Computed values

We ran HISS on a vacancy of Si next to interstitial F in diamond cubic Si [Fd-3m] (net spin 1 μB at charge 0 and 2 μB at charge -1) (remark: the spin is unsure) and found that its mass-weighted displacement ΔQ between the charge states (0/-1) is 3.99 amu^½ Å and its largest displacement of an atom between the charge states (0/-1) is 0.38 Å.

We ran ωB97M-V without VV10//ωB97X-D3(BJ) on gaseous AlH2(iPr) (name: dihydrido(isopropyl)aluminium) and found that its dipole moment is 0.72 D.

When the gas-phase dissociative ionization e⁻ + SnOI → SnI + O⁺ + 2 e⁻ is calculated with r2SCAN-D4//ωB97X-D3(BJ) (remark: not checked against measurements), the thermochemical threshold energy at 0 K is 17.24 eV.

When the gas-phase reaction Sn(NMe2)(OH)3 → Sn(NMe2)(OH)2 + OH is calculated with a collision-limit estimate on PBE0-D3(BJ) (remark: not checked against measurements), the log10 of an upper bound on the high-pressure rate constant in s⁻¹ (200 °C) is -18.8, the log10 of an upper bound on the high-pressure rate constant in s⁻¹ (300 °C) is -12.4 and the log10 of an upper bound on the high-pressure rate constant in s⁻¹ (400 °C) is -7.9.

When a Ga atom (bonded to 4 O; to 5 O without the defect; 2.03 Å from the defect) at an O vacancy holding one H (charge +1; as H on metal; the missing O was bonded to 3 Ga; nearest metals Ga at 1.8 Å, Ga at 2.0 Å, Ga at 2.0 Å, Zn at 3.2 Å and Ga at 3.4 Å) in amorphous ternary oxide containing gallium and zinc in a mole ratio of 5 to 1 is calculated with DFT-r2SCAN (remark: such values missed their lab check; a learned potential made the glass; includes a lasting rearrangement of the glass), the quadrupole coupling C_Q of ⁷¹Ga is 18.9 MHz and the field-gradient asymmetry η is 0.78.

We ran r2SCAN with semicore states on an O atom (bonded to 2 Ga and 1 Zn at 1.83 to 2.03 Å) in amorphous Ga-Zn oxide (Ga:Zn = 1:1) (defect-free, quenched sample 2) (remark: such values missed their lab check; a learned potential made the glass; the sign means little, as η is near 1) and found that its quadrupole coupling C_Q of ¹⁷O is 4.71 MHz.

We ran one-shot HSE06 on r2SCAN+rVV10 orbitals and geometries on a free-standing (100) film of 8 cation layers cut from rock salt (Fm-3m) MgO (at +2% biaxial strain, bare) (remark: not checked against measurements; the k-mesh can miss a band edge) and found that its ionisation energy (mean of both faces) is 6.23 eV, its electron affinity (mean of both faces) is 1.26 eV and its calculated band gap (counting any surface states) is 5.0 eV.

We ran r2SCAN+rVV10 on acetylacetone (enol) adsorbed on a-WO<sub>3</sub> with 4.1 OH/nm² (W native oxide model) (slab cell with a surface area of 1.46 nm²) (remark: one patch of a glass that a learned potential made) and found that its shortest distance from the molecule's O to the surface's W is 2.27 Å, its shortest distance from the molecule's H to the surface's O is 2.26 Å and its net Bader charge of the adsorbed molecule is 0.11 e.

We ran r2SCAN+rVV10 on SnS-structured monolayer SnSe (-2% biaxial strain, nonpolar reference structure in the polar cell) (remark: not checked against measurements) and found that its energy relative to the polar form is 39.10 meV per 4-atom cell.

We ran HSE06 on r2SCAN geometries on an In atom (bonded to 6 O; 3.44 Å from the defect) at interstitial H (charge +1; as a hydroxyl; nearest metals Zn at 2.4 Å, Zn at 2.4 Å, Zn at 2.5 Å, Zn at 2.7 Å and Zn at 2.8 Å) in non-crystalline In–Ga–Zn oxide with [In]:[Ga]:[Zn] = 1:1:4 (remark: such values missed their lab check, which had only other elements; a learned potential made the glass) and found that its quadrupole coupling C_Q of ¹¹⁵In is 161 MHz.

When an Ge atom dissolved interstitially in amorphous Al<sub>2</sub>O<sub>3</sub> (charge state q = +4, electron chemical potential at midgap, average over the cells' most stable sites) is calculated with DD-PBE0 on r2SCAN geometries (remark: not checked against measurements; a learned potential made the glass), the solution energy (against a free Ge atom) is -1.82 eV.

When the gas-phase reaction AlMe2(NHtBu) → AlMe2(NH2) + Me2C=CH2 is calculated with PBE0-D3(BJ), the magnitude of the transition state's imaginary frequency is 1176 cm-1, the C-H distance in the transition state (breaking bond) is 1.676 Å, the N-C distance in the transition state (breaking bond) is 1.575 Å and the N-H distance in the transition state (forming bond) is 1.150 Å.

When Pca2_1 Hf<sub>0.5</sub>Zr<sub>0.5</sub>O<sub>2</sub>:(La,Y) with 6.25% La and 6.25% Y on the cation sublattice and 3.12% charge-compensating V_O on the O sublattice (σ = 0, single SQS configuration, Hf<sub>14</sub>Zr<sub>14</sub>La<sub>2</sub>Y<sub>2</sub>O<sub>62</sub>) is calculated with DFT-r2SCAN (remark: not checked against measurements), the calculated band gap (counting any defect levels) is 4.3 eV.

We ran r2SCAN + Landauer transport on interstitial H at the Σ5 (210)[001] symmetric tilt grain boundary in CsCl-type RuAl (2.51 solute atoms per nm²) (remark: this method missed its lab check on pure metals' clean boundaries; may not be converged) and found that its specific resistance added to the clean boundary's is 0.22 fΩ m², its specific resistance is 2.03 fΩ m², its mean electron reflection probability is 73.1 % and its Landauer conductance per area is 0.3603 ×10¹⁵ S/m².

When the gas-phase oxidative-addition pathway from Rh(CH<sub>2</sub>CHCH<sub>2</sub>)(CO) + HI to RhH(CH<sub>2</sub>CHCH<sub>2</sub>)I(CO) is calculated with PW6B95-D3(BJ)//ωB97X-D3(BJ) (remark: the same calculation in ωB97M-V missed its lab check on transition metals' reaction enthalpies), the reaction enthalpy at 298 K is -138.7 kJ/mol.

We ran PBEsol ΔSCF on r2SCAN geometries on a vacancy on the nitrogen sublattice (V<sub>N</sub>) in wurtzite aluminum nitride [P6<sub>3</sub>mc, hexagonal] (charge +1, atom: Al with 3 N at 1.87 to 1.88 Å, 1.9 Å from the defect) (remark: such values missed their lab check, which had only other elements) and found that its core-level Al 2p binding-energy shift (relative to the perfect crystal) is 0.72 eV.